Computed values

H3PO4-assisted hydrolysis of the Si–O bond in Si(OH)3-OGa(OH)2(H2O) (gallium silicate cluster model) in aqueous solution, explicit solvation by 3 further H2O, 1 mol dm⁻³ etchant, by an associative mechanism | ωB97M-V/SMD//B3LYP-D4 (remark: this method missed its lab check; includes the metal's uptake of water; the metal may hold too few waters; forms with a further bridge, which can be much lower, were left out) | electronic energy of adduct INT3 minus the sum of the electronic energies of the isolated reactants -40.6 kJ mol⁻¹ | ΔE_elec of TS4 (Si–O cleavage) vs. separated reactants -28.7 kJ mol⁻¹ | product complex (PC) electronic energy relative to infinitely separated reactants -75.6 kJ mol⁻¹
rupture of the In–O linkage in [In(OH)3-OSi(OH)3]⁻, a cluster model of indium silicate, on reaction with HF2⁻ under aqueous conditions, 3 additional explicit water molecules, 1 M etchant, pathway in which the metal first binds the incoming group | ωB97M-V/SMD//B3LYP-D4 (remark: this method missed its lab check; continuum solvation is poor at so high a charge; includes the metal's uptake of water; the metal may hold too few waters; forms with a further bridge, which can be much lower, were left out) | electronic energy of the third intermediate relative to the separated reactants (with the bond whole and a new group other than water on the metal) -93.9 kJ/mol | ΔE_elec of TS4 (In–O cleavage) vs. separated reactants -86.4 kJ mol⁻¹ | product complex (PC) electronic energy relative to infinitely separated reactants -103.8 kJ mol⁻¹
aqueous cleavage of the Al-O bond of Al(OH)2(H2O)-OSi(OH)3 (a cluster model of a silicate of Al) by HF2⁻ with NH4⁺, 3 additional explicit water molecules, 1 M preassociated etchant, incoming ligand binds to the metal first | ωB97M-V/SMD//B3LYP-D4 (remark: this method missed its lab check; includes the metal's uptake of water; the metal may hold too few waters; forms with a further bridge, which can be much lower, were left out) | electronic energy of the third intermediate relative to the separated reactants (with the bond whole and a new group other than water on the metal) -133.1 kJ/mol | ΔE_elec of TS4 (Al–O cleavage) vs. separated reactants -128.6 kJ mol⁻¹ | product complex (PC) electronic energy relative to infinitely separated reactants -135.3 kJ mol⁻¹
breaking of the Si-N bond in a cluster model of SiCN, Si(NH2)3-NHSi(CH3)3, by HF with H3O⁺ participation in the aqueous phase, 3 additional explicit water molecules, 1 M preassociated etchant, associative pathway | ωB97M-V/SMD//B3LYP-D4 (remark: this method missed its lab check) | electronic energy of adduct INT3 minus the sum of the electronic energies of the isolated reactants -250.4 kJ mol⁻¹ | electronic energy ΔE of transition state 4 (H transfer) with respect to the free reactants -220.0 kJ mol⁻¹ | relative electronic energy of intermediate 4 (adduct, separated reactants = 0) -234.4 kJ mol⁻¹ | electronic energy of the fifth transition state relative to the separated reactants (H transfer) -206.0 kJ/mol | ΔEel(INT5, adduct) vs. separated reactants -235.6 kJ mol⁻¹ | electronic energy of the sixth transition state relative to the separated reactants (Si-N breaks) -195.6 kJ/mol
aqueous cleavage of the Si-O bond of SiF2-O in the ring SiF2O(SiH2O)3 (a cluster model of SiO2) by F⁻, explicit solvation by 3 further H2O, 1 mol dm⁻³ etchant, by an associative mechanism | ωB97M-V/SMD//B3LYP-D4 (remark: this method missed its lab check) | electronic energy of adduct INT3 minus the sum of the electronic energies of the isolated reactants -74.4 kJ mol⁻¹ | ΔE_elec of TS4 (Si–O cleavage) vs. separated reactants -64.1 kJ mol⁻¹ | product complex (PC) electronic energy relative to infinitely separated reactants -90.6 kJ mol⁻¹
aqueous GeCl3-OGeH3 + OH⁻ reaction (Ge–O cleavage, GeO2 cluster model), explicit solvation by 3 further H2O, 1 mol dm⁻³ etchant, by an associative mechanism | ωB97M-V/SMD//B3LYP-D4 (remark: this method missed its lab check) | electronic energy of adduct INT3 minus the sum of the electronic energies of the isolated reactants -137.0 kJ mol⁻¹ | ΔE_elec of TS4 (Ge–O cleavage) vs. separated reactants -120.7 kJ mol⁻¹ | product complex (PC) electronic energy relative to infinitely separated reactants -136.8 kJ mol⁻¹
the aqueous cleavage of the Si-N bond of Si(NH2)2F-NHSiH3 (a cluster model of silicon nitride) by HF, 4 further explicit waters, etchant at 1 mol/L, associative path | ωB97M-V/SMD//B3LYP-D4 (remark: this method missed its lab check) | electronic energy of adduct INT3 minus the sum of the electronic energies of the isolated reactants -163.6 kJ mol⁻¹ | electronic energy ΔE of transition state 4 (H transfer) with respect to the free reactants -121.4 kJ mol⁻¹ | relative electronic energy of intermediate 4 (adduct, separated reactants = 0) -131.9 kJ mol⁻¹ | ΔEel(INT5, adduct) vs. separated reactants -123.4 kJ mol⁻¹ | electronic energy of the sixth transition state relative to the separated reactants (Si-N breaks) -110.2 kJ/mol | product complex (PC) electronic energy relative to infinitely separated reactants -153.2 kJ mol⁻¹
aqueous cleavage of the Sn-O bond of Sn(OH)3-OGa(OH)2(H2O) (a cluster model of an oxide of In, Ga, Zn or Sn, such as IGZO or ITO) by H3PO4, 3 additional explicit water molecules, 1 M etchant, pathway in which the metal first binds the incoming group | ωB97M-V/SMD//B3LYP-D4 (remark: this method missed its lab check; includes the metal's uptake of water; the metal may hold too few waters; forms with a further bridge, which can be much lower, were left out) | electronic energy of the third intermediate relative to the separated reactants (with the bond whole and a new group other than water on the metal) -169.7 kJ/mol | ΔE_elec of TS4 (Sn–O cleavage) vs. separated reactants -119.6 kJ mol⁻¹ | product complex (PC) electronic energy relative to infinitely separated reactants -116.7 kJ mol⁻¹
the aqueous cleavage of the Si-O bond of SiF3-OSiH3 (a cluster model of SiO2) by H3PO4, 3 further explicit waters, etchant at 1 mol/L, associative path | ωB97M-V/SMD//B3LYP-D4 (remark: this method missed its lab check) | electronic energy of adduct INT3 minus the sum of the electronic energies of the isolated reactants -56.0 kJ mol⁻¹ | electronic energy of the fourth transition state relative to the separated reactants (Si-O breaks and H transfer) -18.7 kJ/mol | product complex (PC) electronic energy relative to infinitely separated reactants -45.1 kJ mol⁻¹
Si–O bond cleavage in Si(OSiH3)(OH)2-OSiH3 (SiO2 cluster model) by HF with HCl in aqueous solution, 3 additional explicit water molecules, 1 M preassociated etchant, associative pathway | ωB97M-V/SMD//B3LYP-D4 (remark: this method missed its lab check) | electronic energy of adduct INT3 minus the sum of the electronic energies of the isolated reactants -48.0 kJ mol⁻¹ | ΔE_elec of TS4 (Si–O cleavage) vs. separated reactants -45.7 kJ mol⁻¹ | product complex (PC) electronic energy relative to infinitely separated reactants -69.1 kJ mol⁻¹
HF2⁻ attack in water that opens the SiF2O(SiH2O)2 ring (a cluster mimicking strained SiO2) at the Si–O bond of SiF2-O, explicit solvation by 3 further H2O, 1 mol dm⁻³ etchant, by an associative mechanism | ωB97M-V/SMD//B3LYP-D4 (remark: this method missed its lab check) | electronic energy of adduct INT3 minus the sum of the electronic energies of the isolated reactants -55.0 kJ mol⁻¹ | electronic energy of the fourth transition state relative to the separated reactants (Si-O breaks and H transfer) -54.7 kJ/mol | product complex (PC) electronic energy relative to infinitely separated reactants -104.9 kJ mol⁻¹
aqueous SiF3-OSiH3 + HF2⁻ reaction (Si–O cleavage, SiO2 cluster model), explicit solvation by 3 further H2O, 1 mol dm⁻³ etchant, by an associative mechanism | ωB97M-V/SMD//B3LYP-D4 (remark: this method missed its lab check) | electronic energy of adduct INT3 minus the sum of the electronic energies of the isolated reactants -120.1 kJ mol⁻¹ | ΔE_elec of TS4 (Si–O cleavage) vs. separated reactants -89.0 kJ mol⁻¹ | product complex (PC) electronic energy relative to infinitely separated reactants -124.3 kJ mol⁻¹
reaction of HF with the arsenic-doped oxide model cluster SiF3-OAs(OH)2 in water that breaks the Si–O bond, explicit solvation by 3 further H2O, 1 mol dm⁻³ etchant, by an associative mechanism | ωB97M-V/SMD//B3LYP-D4 (remark: this method missed its lab check) | electronic energy of adduct INT3 minus the sum of the electronic energies of the isolated reactants -82.1 kJ mol⁻¹ | electronic energy ΔE of transition state 4 (H transfer) with respect to the free reactants -57.9 kJ mol⁻¹ | electronic energy change from the separated reactants to the fifth transition state (silicon–oxygen bond cleavage) -54.3 kJ mol⁻¹ | product complex (PC) electronic energy relative to infinitely separated reactants -88.8 kJ mol⁻¹
H3PO4-facilitated splitting of the Si–N linkage of Si(NH2)3-NHSi(OH)3 (a molecular model of silicon nitride) by water in aqueous media, explicit solvation by 3 further H2O, 1 mol dm⁻³ etchant, by an associative mechanism | ωB97M-V/SMD//B3LYP-D4 (remark: this method missed its lab check) | electronic energy of adduct INT3 minus the sum of the electronic energies of the isolated reactants -149.9 kJ mol⁻¹ | electronic energy of the fourth transition state relative to the separated reactants (Si-O forms) -134.1 kJ/mol | relative electronic energy of intermediate 4 (adduct, separated reactants = 0) -176.4 kJ mol⁻¹ | electronic energy of the fifth transition state relative to the separated reactants (2 H transfers) -157.7 kJ/mol | ΔEel(INT5, adduct) vs. separated reactants -198.2 kJ mol⁻¹ | electronic energy of the sixth transition state relative to the separated reactants (Si-O breaks) -122.2 kJ/mol
aqueous reaction of H3PO4 with Si(NHSiH3)(NH2)2–NH2 (a molecular model of silicon nitride) to cleave the Si–N linkage, explicit solvation by 3 further H2O, 1 mol dm⁻³ etchant, by an associative mechanism | ωB97M-V/SMD//B3LYP-D4 (remark: this method missed its lab check) | electronic energy of adduct INT3 minus the sum of the electronic energies of the isolated reactants -144.2 kJ mol⁻¹ | electronic energy of the fourth transition state relative to the separated reactants (Si-O forms) -116.6 kJ/mol | relative electronic energy of intermediate 4 (adduct, separated reactants = 0) -203.3 kJ mol⁻¹ | electronic energy change from the separated reactants to the fifth transition state (silicon–nitrogen bond cleavage) -149.6 kJ mol⁻¹ | product complex (PC) electronic energy relative to infinitely separated reactants -196.3 kJ mol⁻¹